DFT results

SevenNet-0 (machine-learned potential) gives B8 AlP(11-20) surface (10.7 Å thick film) a surface energy of 0.62 J/m^2.

r²SCAN+rVV10 predicts that Ti2Co3Si(10-10) surface (P63/mmc) (12.4 Å thick film) (remark: doubtful: it includes the strain energy of another functional's geometry) has a surface energy of 3.17 J/m^2.